Simulation summary

With DD-PBE0 on HSE06 geometries, we obtain for an yttrium–vacancy defect pair (Y_{Hf}–V_{O}) in o-HfO2 [Pca2_1] (S = 1/2 center of charge 0 and roughly C1 symmetry, on the O site coordinated by 3 Hf at 2.10 Å on average) (remark: the electron may be partly the host's own) a total net spin on hafnium atoms of 0.44 electrons, a total net spin on oxygen atoms of 0.36 electrons and a total net spin on yttrium atoms of 0.20 electrons.
With r2SCAN on HSE06 geometries, we obtain for a platinum atom occupying a hafnium lattice site in HfZrO4 [Pc] (polar orthorhombic phase, alternating Hf/Zr (001) layers, charge state -1, S = 1/2, approximately C1 symmetry) a total net spin on hafnium atoms of 0.00 electrons, a total net spin on oxygen atoms of 0.35 electrons, a total net spin on platinum atoms of 0.64 electrons and a total net spin on zirconium atoms of 0.01 electrons.